Calculated properties

Calculations on CuInSiGeO$_{6}$ (R3, No. 146) with HISS yield an alloy formation enthalpy from the R3 parent compounds CuInGe$_{2}$O$_{6}$ and CuInSi$_{2}$O$_{6}$ of 3.810 meV/atom.